{"compound": "Zn at the Σ9 (114)[1-10] symmetric tilt grain boundary in fcc Ir", "system": "one solute atom per 1.25 nm²", "method": "r2SCAN meta-GGA", "remark": "only its sign was checked against measurements; the parted cell's thin grains changed as it relaxed", "solute-induced change in the work of separation per solute atom in the Rice-Wang model, solute staying where cleavage leaves it (negative = embrittling) [eV]": -0.58, "ΔW_sep (solute at its as-cleaved surface site) [J m⁻²]": -0.07}
{"compound": "dissociation of adsorbed TaCl into adsorbed Ta and Cl on Si-terminated TaSi2(10-12) precovered with 5.2 Cl per nm²", "system": "periodic surface cell of 1.53 square nanometres", "method": "harmonic transition-state theory on RPBE//rev-vdW-DF2", "remark": "the layer rearranges into a higher form than its reference, and a lower one may exist; the barrier may be too high, as the path starts above the reactants' lowest state; the saddle has no imaginary mode on a rigid slab; the surface itself rearranges; the barrier may be too low, as DFT didn't follow the whole path", "log10 of the forward rate constant in s⁻¹ at 200 °C": -29.4, "log10 of the forward rate constant in s⁻¹ at 300 °C": -22.1, "log10 of the forward rate constant in s⁻¹ at 400 °C": -17.0}
{"compound": "hexagonal TaN", "space_group": "P-6m2", "system": "decohesion at a (10-10) layer of molybdenum atoms substituting for tantalum, WC-type structure, 2.95 Mo per nm² or 1 per 4 primitive surface cells, neutral cell, cleaved between planes 1.70 Å apart, N-terminated on one side and Ta-terminated on the other", "method": "r2SCAN meta-GGA", "remark": "r2SCAN probably overstates the clean faces' magnetism", "rigid-body separation energy E_sep at a crack opening of 0.25 Å [J m⁻²]": 0.685, "rigid-body separation energy E_sep at a crack opening of 0.45 Å [J m⁻²]": 1.764, "rigid-body separation energy E_sep at a crack opening of 0.65 Å [J m⁻²]": 2.902, "rigid-body separation energy E_sep at a crack opening of 0.9 Å [J m⁻²]": 4.111, "rigid-body separation energy E_sep at a crack opening of 1.4 Å [J m⁻²]": 5.573, "rigid-body separation energy E_sep at a crack opening of 2.2 Å [J m⁻²]": 6.000}
{"compound": "w-ZnS:Cd with Cd at 16.7% of cation sites", "system": "no applied stress, one SQS realization with cell contents Zn40Cd8S48", "method": "DFT-LDA", "remark": "not checked against measurements", "low-frequency dielectric constant for E ⊥ c, clamped cell": 8.69, "clamped static relative permittivity along the c axis": 9.21, "ion-clamped dielectric constant perpendicular to c": 6.14, "electronic contribution-only relative permittivity ε∞,33, 3 ∥ c": 6.27}
{"compound": "Si_Ga near the SiO2/GaN polar-face interfaces", "system": "interface 1 (SiO2 on Ga-polar GaN(0001)), 3.3 Å into the GaN", "method": "r2SCAN meta-GGA", "remark": "one site in one model; shallow levels aren't counted", "most stable defect charge state with the Fermi energy at the valence-band maximum of GaN [e]": 1, "thermodynamically stable charge state at EF = E_CBM in GaN [e]": 0.00}
{"compound": "OH-terminated α-Al2O3(0001) with 15.3 bridging OH nm⁻²", "system": "band of the bend of OH bonded to three Al (the higher in wavenumber of 2 such; one mode per cell) at the reacting site after the step O-SiMe3* + AlMe3 → O-AlMe2* + SiMe4 (earlier: SiMe3(NMe2) binds at O-H and loses NMe2 as HNMe2), slab model with a cell area of 1.4 nm²", "method": "DFT (PBEsol)", "remark": "not checked against measurements; the product may have lower forms", "out-of-plane IR intensity per cell [km/mol]": 27}
{"compound": "Ru(0001), with a quarter layer of O in hcp hollows (2×2)", "system": "band of the bend of CH bonded to two C and Ru (mixed with the C-C stretch of CH bonded to two C and Ru; the 4th highest in wavenumber of 7 such; 6 modes per cell) at the reacting site after the step RuCp2 → Ru(C5H5)* + C5H5*, 1.0 nm² cell", "method": "r2SCAN+rVV10", "remark": "not checked against measurements; the product may have lower forms", "out-of-plane IR intensity per cell [km/mol]": 2.7}
{"compound": "baddeleyite (ZrO2)", "system": "Al–N defect pair (Al_Zr–N_O), charge +3, spin 1/2, on the O site with 3 Zr at a mean 2.09 Å, about C1 symmetry, nucleus: Zr with 7 O at 2.03 to 2.40 Å, 3.38 Å from the atom with the most spin", "method": "PBEsol on HSE06 geometries", "remark": "the isotropic part is numerically unsure by about 3 MHz; the isotropic part lacks core polarization", "⁹¹Zr isotropic hyperfine coupling constant [MHz]": -5.42}
{"compound": "pristine (001) facet of monoclinic-phase HfO2", "system": "ordered monolayer of the thiol C6H5F9S (R-SH → RS* + H*, R = 1H,1H,2H,2H-perfluorohexyl, H* on a surface anion), 1-molecule cell, 1.9 molecules/nm²", "method": "optB88-vdW on rev-vdW-DF2 geometries", "remark": "this kind of calculation missed its lab check; such changes were mostly too negative; the surface may rebuild to a lower form; includes a rearrangement of the surface", "work function change upon coating (vacuum level shift, no band bending) [eV]": -0.14}
{"compound": "PH3 on the bare GaP(110) surface", "system": "coverage 0.80 × 10¹⁴ cm⁻², molecular state", "method": "r2SCAN+rVV10", "sum of the net atomic Bader charges over the adsorbate [e]": 0.16, "ΔE_vac on adsorption [eV]": -0.66}
{"compound": "an O vacancy near the interface of amorphous Al2O3 on SnO(001)", "system": "6.1 Å into the amorphous Al2O3 from interface 2, at a site bonded to 3 Al", "method": "HSE06+D3(BJ)", "remark": "one site in one model; one charge is only metastable; a lower structure may be missing; this method missed its lab check; includes rebonding", "offset ΔQ of the potential energy minima in the configuration coordinate diagram, +2/+1 [amu^½ Å]": 8.1}
{"compound": "interstitial Si near the interface of SiO2 on Si(001) (model 3)", "system": "in SiO2 (amorphous), d = 0.2 Å from interface 1, bonded neighbours 2 O + 2 Si and 1 O + 2 Si in charge states +2 and 0, respectively", "method": "HSE06 hybrid DFT", "remark": "one site in one model; the defect moves or rebonds away from this site; its depth differs with its charge", "net spin magnetic moment in charge state +1 [μ_B]": 1, "d(Si–O), shortest bond of the Si atom, q = +1 [Å]": 1.596, "net atomic charge on the Si atom from IAO population analysis, charge state +1 [e]": 0.69, "highest Hirshfeld atomic spin density, on Si, q = +1 [μ_B]": 0.41}
{"compound": "intermediate in the aqueous cleavage of the Ge-Ge bond of Ge(GeH3)2(OH)-GeH3 (a cluster model of germanium) by OH⁻ with N(CH3)4⁺", "system": "3 further explicit waters, etchant at 1 mol/L, its parts already together, direct path with no adduct; at this point: with the bond broken and a new group on the center", "method": "B3LYP-D4/C-PCM", "Ge–Ge(leaving group) distance [Å]": 4.367}
{"compound": "ZnTe (F-43m) at a substitutional Ga doping level of 2.8×10²⁰ cm⁻³ (Zn-site dopant fraction x = 1.56%)", "system": "periodically repeated neutral impurity, at the pure host's r2SCAN+rVV10 lattice constants, SOC not included", "method": "LAK on r2SCAN geometries", "remark": "not checked against measurements; the conduction band edge is ill-defined", "ΔE on doping of the lowest split CBM level (minority spin) [eV]": -0.235, "weight of the conduction band minimum (CBM) state in its lowest split level, minority spin [%]": 28, "doping-induced energy shift of the second-lowest CBM sublevel, minority spin [eV]": 0.050, "spectral weight of the 2nd-lowest sublevel of the split CB edge for minority spin [%]": 70}
{"compound": "O vacancy near the interface of Hf0.5Zr0.5O2/SiO2 on Si(001)", "system": "3.6 Å into the amorphous Hf0.5Zr0.5O2 from interface 2, the first interface of SiO2 with Hf0.5Zr0.5O2, at a site bonded to 1 Hf + 3 Zr", "method": "HSE06 hybrid DFT", "remark": "one site in one model; one charge is only metastable; the glass itself may hold the carrier; the defect moves or rebonds away from this site; not converged with the cell's size; a lower structure may be missing; this method missed its lab check", "Fermi energy relative to the Si VBM at which charge states +2 and 0 are equally stable [eV]": 1.14, "trap level depth Ec − Et for the +2/0 transition, relative to Ec of silicon [eV]": -0.01, "thermodynamic transition level ε(+2/0) relative to the valence band maximum of amorphous SiO2 [eV]": 4.61, "thermodynamic transition level (+2/0), energy below the conduction band minimum of amorphous SiO2 [eV]": 2.86, "thermodynamic transition level ε(+2/0) relative to the valence band maximum of amorphous Hf0.5Zr0.5O2 [eV]": 4.30, "thermodynamic transition level (+2/0), energy below the conduction band minimum of amorphous Hf0.5Zr0.5O2 [eV]": 1.01}
{"compound": "vapor-phase ligand metathesis of Ti(CH3)Cl3 with AlI3 giving TiCl3I and Al(CH3)I2", "method": "PW6B95-D3(BJ)//ωB97X-D3(BJ)", "remark": "not checked against measurements", "ΔH_rxn at 298 K [kJ mol⁻¹]": -15.8}
{"compound": "zinc-blende GaAs", "space_group": "F-43m", "system": "Si on Ga's site next to Zn on Ga's site, charge 0", "method": "r2SCAN meta-GGA", "QTAIM charge of a single As atom 1.4 Å away from the defect centre [e]": -0.76, "As Bader charge averaged over 2 atoms located 3.1 Å from the center of the defect [e]": -0.75, "As Bader charge averaged over 2 atoms located 3.2 Å from the center of the defect [e]": -0.67, "Ga Bader charge averaged over 4 atoms located 3.5 Å from the center of the defect [e]": 0.67, "net Bader charge of one arsenic atom located 4.2 Å from the center of the defect, for the lower-valued of 2 kinds of site there [e]": -0.76, "partial charge q from Bader analysis of one As atom 4.2 Å away from the defect center, the higher in signed value of 2 types there [e]": -0.67}
{"compound": "GeO2/Ge(001)", "system": "Ge atom (bonded to 1 H at 1.66 Å and 4 Ge at 2.43 to 2.78 Å; bonded to the added H; 6.8 Å into the Ge from the interface) at interstitial H (charge -1; 7.8 Å into the Ge from the interface) in a stack", "method": "HSE06 ΔSCF", "remark": "atoms' shifts narrowly missed their lab check; one small model of the interface", "defect-induced shift in the Ge 2p binding energy of the same atom [eV]": -0.50}
{"compound": "H-saturated Si(100)-2×1 (two H per dimer, one on each Si)", "system": "band of the C-C stretch of CH3 bonded to C (mixed with the rock of CH3 bonded to C; the higher in wavenumber of 2 such; one mode per cell) at the reacting site after the step Si-H* + Hf(NEtMe)4 → Si-NEtMe* + HfH(NEtMe)3, slab model with a cell area of 1.2 nm²", "method": "r2SCAN+rVV10", "remark": "the product may have lower forms", "harmonic frequency [cm^-1]": 1076}
{"compound": "acid dissociation [Pt(C2H3O2)(H2O)3]⁺ ⇌ [Pt(C2H3O2)(OH)(H2O)2] + H⁺ in water", "system": "ligand, in any protonation state: acetate", "method": "r2SCAN-D4/SMD//B3LYP-D4 with 12 explicit outer waters", "remark": "the same calculation in ωB97M-V/SMD missed its lab check; the method's mean absolute error on like measurements is 2.6 log units", "ionisation constant pKa at 25 °C": -0.3}
{"compound": "rutile TiO2", "space_group": "P42/mnm", "system": "Pt on Ti's site, net spin 2 μB at charge +2 and 1 μB at charge +1", "method": "HISS", "remark": "the spin is unsure; depends on the cell's size; such values missed their lab check", "PL band width W(0 K) for electron capture by the +2 state [eV]": 0.53}
{"compound": "fully strained Al0.25Ga0.75N on (0001) GaN", "system": "Ga atom (bonded to 1 H at 1.83 Å and 4 N at 1.97 to 2.03 Å; bonded to the added H; 6.1 Å into the GaN from the interface at the Ga face (0001) of GaN) at interstitial H (charge -1; 5.5 Å into the GaN from the interface at the Ga face (0001) of GaN) in a stack", "method": "r2SCAN ΔSCF on HSE06 geometries", "remark": "atoms' shifts narrowly missed their lab check; one small model of the interface; the alloy is an ordered stand-in", "defect-induced shift in the Ga 2p binding energy of the same atom [eV]": -0.70}
{"compound": "Nb_Al substitution in the TiN(001)/amorphous Al2O3/TiN(001) sandwich containing 5.2 extra O per nm²", "system": "d = 2.2 Å from the electrode's outermost plane, interface 1, 1 N + 5 O coordination, 8.6×10¹³ cm^-2", "method": "HSE06 hybrid DFT", "remark": "one site in one model", "change in the electrode's Bader electron count caused by the defect": 0.69, "QTAIM atomic charge of Nb [e]": 2.85}
{"compound": "cubic Al2Au", "space_group": "Fm-3m", "system": "freestanding 0.21 nm thick membrane with (110) surface orientation, made, number of atomic layers N = 1", "method": "r2SCAN meta-GGA", "remark": "not checked against measurements", "energy ΔE above the bulk crystalline phase (T = 0 K) [eV atom⁻¹]": 1.230, "excess energy normalized by the nominal surface area at 0 K [J m⁻²]": 1.16}
{"compound": "MoN", "space_group": "Pnma", "system": "F migration by the interstitial mechanism, at the highest saddle for diffusion in three dimensions, F next to 3 N and 4 Mo, host N displaced off the lattice sites", "method": "r2SCAN meta-GGA", "remark": "rough, from a coarse k-mesh", "Ω_rel [Å³]": 13.2}
{"compound": "wurtzite AlN", "space_group": "P63mc", "system": "Sc–Zr defect pair (Sc_Al–Zr_Al), q = 0, S = 1/2, approximately C1 symmetry", "method": "PBEsol on HSE06 geometries", "integrated spin density summed over all Al sites [electrons]": 0.17, "integrated spin density summed over all N sites [electrons]": 0.27, "integrated spin density summed over all Sc sites [electrons]": 0.28, "integrated spin density summed over all Zr sites [electrons]": 0.29}
{"compound": "amorphous 1:3:2 indium-gallium-zinc oxide", "system": "O atom (bonded to 1 Ga and 3 Zn; 3.48 Å from the defect) at an O vacancy holding one H (charge +1; as H on metal; the missing O was bonded to 2 Ga and 1 Zn; nearest metals Ga at 1.8 Å, Zn at 2.0 Å, Ga at 2.8 Å, Zn at 3.3 Å and Ga at 3.5 Å)", "method": "HSE06 on r2SCAN geometries", "remark": "such values missed their lab check; a learned potential made the glass; includes a lasting rearrangement of the glass", "NQCC C_Q for ¹⁷O [MHz]": 4.46}
{"compound": "α-quartz SiO2(10-10) with 7.6 vicinal silanols per nm², after replacing 2.3 OH per nm² by F", "system": "reaction OH(surface) + HF(g) → F(surface) + H2O(g), in-plane supercell area: 1.31 nm2", "method": "RPBE//r2SCAN+rVV10", "remark": "not checked against measurements", "cumulative average reaction energy up to this coverage, starting from zero [eV]": -0.26, "mean ΔE_rxn from 0.8 nm⁻² up to this coverage [eV]": -0.27}
{"compound": "H-terminated Ge(110) (one H per surface Ge atom)", "system": "etch step (*Ge)(*GeH)Ge(OH)2 + H2O(g) → (*GeH)Ge(OH)3 + *GeH (H2O breaking the Ge-Ge back bond; once the site has reacted with 1 H2O), lateral cell size: 1.36 nm²", "method": "r2SCAN+rVV10", "remark": "not checked against measurements", "E_ads = E(surface + reactant) − E(surface) − E(reactant) [eV]": -0.48, "relative energy of the product (separated reactants = 0) [eV]": -0.39}
{"compound": "cubic Nb", "space_group": "Im-3m", "system": "fully relaxed (112)[11-1] shear deformation", "method": "DFT (PBEsol)", "remark": "the same calculation in r2SCAN missed its lab check; in r2SCAN an instability sets in before the peak", "theoretical strength in shear τth (first local maximum of the Cauchy stress) [GPa]": 15.1}
{"compound": "a bilayer of GaSe-type GaInS2 (S-In-Ga-S from the bottom) on PtSe2 sliding from AbC AccA to AbC BaaB stacking", "system": "sites lettered from the bottom, anions in capitals, strained to a common lattice", "method": "rev-vdW-DF2", "remark": "not checked against measurements; sensitive to the choice of valence shells", "interlayer binding energy (in AbC AccA stacking) [meV/Å²]": 17.86, "ΔE_slide out of AbC AccA stacking [meV per unit cell]": 19.23, "sliding barrier per area out of AbC AccA stacking [meV/Å^2]": 1.602, "sliding energy barrier per cell from AbC BaaB stacking [meV per unit cell]": 18.07, "peak interlayer shear stress out of AbC AccA stacking [MPa]": 382}
{"compound": "Al2O3 on GaN(0001)", "system": "O atom (bonded to 3 Al at 1.77 to 1.99 Å; 2.5 Å from the defect's centre; 4.2 Å into the amorphous Al2O3 from the interface at the N face (000-1) of GaN) at interstitial H (charge -1; 4.2 Å into the amorphous Al2O3 from the interface at the Ga face (0001) of GaN) in a stack", "method": "PBEsol ΔSCF on HSE06 geometries", "remark": "atoms' shifts narrowly missed their lab check; one small model of the interface; the glass has partly ordered", "defect-induced shift in the O 1s binding energy of the same atom [eV]": -0.97, "initial-state O 1s binding energy shift relative to the same atom in the defect-free structure [eV]": -0.91, "core-hole screening contribution to the O 1s shift with respect to the same atom in the absence of the defect [eV]": -0.06}